- (101) surface of α-cristobalite SiO2 with a single-silanol density of 4.9 nm⁻², O atom (in C3H9O3Si; bonded to C and O; accepting an H bond from O) of the adsorbed product of the step O-SiMe3* + O3 → O-SiMe2(CH2-OOOH)* (earlier: SiMe3(NMe2) binds at O-H and loses NMe2 as HNMe2), at a coverage of 0.61/nm²: r2SCAN on r2SCAN+rVV10 geometries (remark: the product may have lower forms) initial-state Bader charge of O (no core hole) -0.60 e, Bader charge on core-ionised O, counting the hole's positive charge -0.34 e, adsorbate Bader electron gain in the core-hole state (overstates charge transfer) 0.08
- hydroxylated α-Al2O3(0001) (15.3 bridging OH/nm²), surface O atom (bonded to H and 2 Al, and to Mg of the adsorbate; donating 2 H bonds to O; 0.1 Å above the adsorbate-free surface's top heavy atom; one of 2 alike) beside intact adsorbed MgCp2, at a coverage of 0.73/nm²: r2SCAN on r2SCAN+rVV10 geometries (remark: partly dissociated, with a bond stretched by over 18%) initial-state Bader charge of O (no core hole) -1.54 e, Bader charge on core-ionised O, counting the hole's positive charge -0.98 e, highest minus lowest initial-state O 1s core-level shift (CLS) among like atoms 0.15 eV
- monoclinic hafnium oxide, F-F pair (F_i–F_i), charge -2, atom: O with 3 Hf at 2.06 to 2.12 Å, 1 F at 2.25 Å and 2 O at 2.46 to 2.67 Å, 2.3 Å from the defect: r²SCAN ground-state partial charge on oxygen from Bader analysis -1.27 e, defect-induced change in the Bader charge on oxygen 0.02 e